Simulation summary

Q: What does r2SCAN ΔSCF on r2SCAN+rVV10 geometries give for a surface Si atom (bonded to Cl and 2 Si, and to C of the adsorbate; 1.8 Å below the adsorbate-free surface's top heavy atom) beside reacted HCHO (inserted into a surface Si-Si bond) on Cl/Si(100)-(2×1) (1 ML, one Cl per dimer atom) (surface coverage 0.85 nm⁻²) (remark: other products may be lower)?
A: The Si 2p3/2 binding energy (referenced to the vacuum level of the adsorbate-free surface, calibrated to one measured line) is 105.82 eV, the Si 2p3/2 BE shift from the substrate signal is 0.90 eV, the initial-state contribution to the Si 2p3/2 core-level shift relative to the substrate peak is 0.43 eV and the final-state (screening) contribution to the Si 2p3/2 binding energy shift from the substrate line is 0.47 eV.

Task: estimate the PBEsol ΔSCF on r2SCAN+rVV10 geometries result for a surface Si atom (bonded to 3 N, and to C of the adsorbate; 0.2 Å below the adsorbate-free surface's top heavy atom) beside reacted dicobalt hexacarbonyl tert-butylacetylene (split into C12H9Co2O6 (on N and Si) and H (on N)) on bare (0001) face of beta-Si3N4 (surface coverage 0.67 nm⁻²) (remark: its lab check passed, but had no case like this; the surface is metastable, as it has a lower form; other products may be lower).
Answer: Si 2p3/2 binding energy (referenced to the vacuum level of the adsorbate-free surface, calibrated to one measured line) 107.16 eV and Si 2p3/2 BE shift from the substrate signal 0.43 eV